First-principles data

With GGA-PBEsol, we obtain for Pd6Fe2V(010) surface (Fmmm, orthorhombic) (11.2 Å film) (remark: doubtful) a vacuum work function of 4.75 eV. With MGGAC, we obtain for AlRhFeHf(110) surface (F-43m, cubic) (10.8 Å film) (remark: doubtful) a vacuum work function of 4.48 eV.